Calculated properties

Within DD-RSH-CAM, cubic SrF2 in Fm-3m (+4.5% shear strain between [001] and [110]) is found to have a theoretical E_g (direct) of 12.96 eV.
Within GGA-PBEsol, PbNiFe2 in No. 216 is found to have a density of states within about 0.2 eV of the Fermi energy of 0.723 states/eV per atom, an average Fermi velocity of 3.510 10⁵ m/s, a spin polarization around the Fermi energy of -40.21 %, a G_VRH of 35.28 GPa, an E_VRH of 98.30 GPa and a stiffness matrix element C11 of 167.5 GPa.
Within rVV10+SOC, Hf2Si3C5 in No. 44 (remark: doubtful: it includes the strain energy of another functional's geometry) is found to have a ΔH_f of -0.11 eV atom⁻¹.
Within rVV10, TiSeHI in No. 160 is found to have an average electron effective mass of 1.10 mₑ.
yttrium tribromide in No. 148 was studied in HISS, where its theoretical E_g equals 5.57 eV.
Within optB88-vdW, InAgAuPd in No. 131 is found to have a ΔH_f of -0.22 eV atom⁻¹.
GaPdRuZr in No. 119 was studied in DFT-LDA, where its mean atomic volume equals 15.3 Å^3/atom.
Within HSE12, GaNiMgSr in No. 160 is found to have a mean atomic volume of 23.5 Å^3/atom.
TiSc2N2 in No. 71 was studied in HSE06 hybrid DFT, where its mean atomic volume equals 12.8 Å^3/atom.
Within HSE06 hybrid DFT, KClF in I4/mmm is found to have a mean atomic volume of 22.8 Å^3/atom.
Within AM05, FeScBa2O6 in No. 225 (remark: not the ground state; without LO-TO splitting) is found to have a maximum zone-center phonon frequency (no LO-TO splitting) of 704 cm⁻¹.
CuAgPt in No. 107 (keeping the AuAgCu lattice) was studied in r2SCAN meta-GGA, where its density of states within about 0.2 eV of the Fermi energy equals 0.360 states/eV per atom, its average Fermi velocity equals 8.476 10⁵ m/s, its Drude ħω_p (rms average over x, y and z) equals 6.745 eV, its free-carrier plasma energy in the ab plane equals 7.085 eV, its ħω_p,c equals 6.005 eV and its bulk resistivity × MFP, directional mean equals 9.467 10⁻¹⁶ Ω m².
Within r²SCAN+rVV10, ordered WVS0.5Se3.5 in No. 156 is found to have a ΔH_f of -0.77 eV atom⁻¹.
Within HSE06 hybrid DFT, AlIn2N3 in No. 156 (uniaxial ε_[0001] = -1.5%, ε_⊥ = 0) is found to have a theoretical E_g (direct) of 1.470 eV.
Na3SbSe4 in I-42m was studied in r2SCAN meta-GGA, where its static ε_r equals 6.1.
Within HSE06 hybrid DFT, PtCuCaSi2 in No. 119 (under biaxial strain of +2.4% in the (001) plane, other dimensions fixed) is found to have a wavenumber of the lowest-lying optical phonon at the Brillouin zone centre (negative if imaginary) of 73.92 cm⁻¹.
Within HISS, NiTaSi in No. 216 ((001) biaxial strain, ε = -1%) is found to have a theoretical E_g of 0.00 eV.
Within optB88-vdW, nickel(III) fluoride in No. 221 (keeping the TiF3 lattice) (remark: doubtful) is found to have a magnetization M of 0.37 μB/atom.
Al3AsSb2 in Imm2 was studied in GGA-PBEsol, where its direction-averaged hole mass m_h (harmonic mean) equals 0.194 mₑ, its G_VRH equals 31.84 GPa, its E_VRH equals 80.94 GPa, its Poisson's ratio ν_H in the Hill approximation equals 0.271 and its theoretical Vickers hardness (H_v, empirical model) equals 4.808 GPa.
Mg2CdZnO4 in R-3m (at 10 GPa) was studied in LDA (VWN), where its theoretical E_g (direct) equals 2.039 eV.
ordered Cs0.5Na0.5MgSb in No. 164 (keeping the CsNaCd2Sb2 lattice) was studied in r2SCAN meta-GGA, where its wavenumber of the lowest-lying optical phonon at the Brillouin zone centre (negative if imaginary) equals 42.76 cm⁻¹.
Within PBEsol+D3, Lu2AsBi in No. 166 (under biaxial strain of +2.4% in the (0001) plane, other dimensions fixed) is found to have a density of states within about 0.2 eV of the Fermi energy of 0.167 states/eV per atom and an average Fermi velocity of 6.658 10⁵ m/s.
KRbNaBiF6 in F-43m was studied in GGA-PBEsol, where its wavenumber of the lowest-lying optical phonon at the Brillouin zone centre (negative if imaginary) equals -93.06 cm⁻¹, its orientationally averaged electronic relative permittivity ε_r,∞ equals 2.289, its directionally averaged long-wavelength refractive index equals 1.513 and its signed birefringence (n_ε − n_ω) equals 0.000.
Within PBEsol+SOC, ordered Ba0.5Sr0.5Cl2 in No. 123 (periodic 1/1 multilayer) is found to have a theoretical E_g of 5.02 eV.